We ran DFT-LDA on monoclinic Ti2CaSrF10 (space group No. 5) and found that its magnetic moment is 0.1 μB per atom.
We ran r2SCAN meta-GGA on orthorhombic Pd2Co3La (space group No. 65) (-1% axial strain in the [010] direction) and found that its magnetic moment is 0.8 μB per atom.
When cubic Cu2NiRh (space group No. 225) (constrained to the RhNiZn2 lattice) is calculated with WC, the magnetic moment is 0.3 μB per atom.
We ran r2SCAN meta-GGA on MnPd2Pb (space group Fm-3m) (-1.2% biaxial strain in the (001) plane) and found that its magnetic moment is 1.1 μB per atom.
We ran r2SCAN+rVV10 on tetragonal Ni2RhTi (space group No. 123) and found that its magnetic moment is 0.2 μB per atom.
We ran LAK on Zr2CoRh (space group P4/mmm) and found that its magnetic moment is 0.4 μB per atom.
We ran r2SCAN+rVV10 on Mn3HgTe4 (space group Pm) (remark: not the ground state) and found that its magnetic moment is 1.9 μB per atom.
We ran optPBE-vdW on tetragonal Al2ZnCr (space group No. 119) (constrained to the WZnAl2 lattice) and found that its magnetic moment is 0.4 μB per atom.
When tetragonal FeZnSb (space group No. 129) (constrained to the CuFeSb lattice) is calculated with r2SCAN meta-GGA, the magnetic moment is 0.9 μB per atom.
We ran rev-vdW-DF2+U on tetragonal sodium cobalt oxide (space group No. 129) (remark: not the ground state) and found that its magnetic moment is 1.0 μB per atom.
When tetragonal Fe2YGeSi (space group No. 107) (+0.75% (001) biaxial strain) is calculated with DFT (PBEsol), the magnetic moment is 0.0 μB per atom.
When monoclinic RuMnAs4 (space group No. 10) is calculated with DFT (PBEsol), the magnetic moment is 0.2 μB per atom.
We ran HISS on tetragonal ZnMgTi2La4N2 (space group No. 139) and found that its magnetic moment is 0.3 μB per atom.
When RhPd3 (space group I4/mmm) is calculated with r2SCAN+rVV10, the magnetic moment is 0.0 μB per atom.
When tetragonal InNiCoHf (space group No. 119) is calculated with DFT (PBEsol), the magnetic moment is 0.0 μB per atom.
When trigonal GaMnInF6 (space group No. 149) (+1.5% (0001) biaxial strain) is calculated with DFT (PBEsol), the magnetic moment is 0.6 μB per atom.